Computed values

Within r2SCAN+SOC, the point defect Mgᵢ (q = 0) in monoclinic Mg₂Au₃Ag₄ in C2/m, monoclinic (36-atom cell) is found to have a N(E) within ~0.4 eV of E_F of 0.260 states/eV per atom.

Within TM, Au substituting for Pt (site 2 of 2) in Pt3CuAl8 in C2/m (1 in 9) is found to have a N(E) within ~0.4 eV of E_F of 0.366 states/eV per atom.

Within PBEsol, monoclinic ordered CdSn₀.₅Ge₀.₅As₂ in C2, monoclinic is found to have an atomic volume of 26.4 Å^3/atom.

Within r2SCAN+D3(BJ), the point defect Oᵢ (q = 0) in trigonal NbWV₂S₈ in P3m1, trigonal (36-atom cell) is found to have a maximum atomic displacement in the host lattice of 0.834 angstrom.

Within r2SCAN, the point defect Cl_O (next to 1 Ca and 2 Sn) in monoclinic K₂CaSnO₄ in P2/m, monoclinic (1 in 16) is found to have a unit-cell edge length a of 5.915 angstrom, a unit-cell edge length b of 3.434 angstrom, a unit-cell parameter c of 6.554 angstrom and a volumetric strain based on volume per atom of 6.378 %.

Within r2SCAN, the (10-10) surface of rhombohedral Ni3Se2 in R32 (5.1 Å film) is found to have a work function of 4.91 eV.

Within HSE06, orthorhombic ordered Hg₀.₄Zn₀.₆S in Imm2, orthorhombic is found to have an E_f of -0.67 eV atom⁻¹.

tetragonal ordered Ta₀.₅Nb₀.₅Ru₃ in I4/mmm, tetragonal was studied in r2SCAN+SOC, where its N(E) within ~0.4 eV of E_F equals 1.071 states/eV per atom.